Calculated properties

Mn substituting for Al at the coincidence interface of NiAl(110) with O-terminated α-quartz SiO2(0001) (one solute atom per 1.74 nm², matched at 15:8 surface cells, rotated by 30°, SiO2 strained by 2.9% and 0.8%) was studied in DFT-r2SCAN (remark: not checked against measurements; an idealized interface, with no sites tried inside the SiO2; the partner has distorted; the conductor would break within itself first; the fracture surfaces are metastable; the bare oxygen-rich face may have a lower form), where its free surface segregation energy, bulk NiAl substitutional site → NiAl fracture surface (negative when surface-bound) equals -0.59 eV. Cl substituting for Al at the coincidence interface of NiAl(110) with Si-terminated 3C-SiC(111) (one solute atom per 1.16 nm², matched at 10:14 surface cells, rotated by 10.9°, SiC strained by 1.4% and -0.6%) was studied in DFT-r2SCAN (remark: not checked against measurements; an idealized interface, with no sites tried inside the SiC; includes a transfer of charge that parted faces wouldn't have), where its E$_{seg}$ at the SiC fracture surface vs. a bulk NiAl substitutional site (negative = bound) equals -4.97 eV. Within DFT-r2SCAN, Al substituting for Ni at the coincidence interface of NiAl(110) with bcc Ta(110) (interfacial area of 0.70 nm² per antisite, 2:3 surface-cell matching, rotated 0°, strains of 0.1% and 0.1% applied to Ta) (remark: not checked against measurements; an idealized interface, with no sites tried inside the Ta; the conductor would break within itself first) is found to have a free-surface segregation energy from a substitutional site in bulk NiAl (negative if bound) (antisite atom on the Ta fracture surface) of -0.59 eV.